First-principles data

[DFT-r2SCAN] amorphous InGaZnO4, O atom (bonded to 1 In and 2 Ga; 3.72 Å from the defect) at an O vacancy (charge 0; the missing O was bonded to 1 In, 2 Ga and 1 Zn; nearest metals In at 1.6 Å, Zn at 2.0 Å, Ga at 2.3 Å, Ga at 2.5 Å and Ga at 2.8 Å) (remark: not checked against measurements; a learned potential made the glass; with the core hole its sign may differ): initial-state contribution to the O 1s binding energy shift from the average over O atoms in the defect-free film = 0.51 eV, defect-induced initial-state shift in the O 1s binding energy of the same atom = 0.00 eV